With DFT (r2SCAN), we obtain for cubic Ag3 Cr1 Se4 (P$\bar{4}$3m) a lowest q = 0 optical phonon frequency ν$_{opt}$ (minus sign if imaginary) of 25.79 cm-1.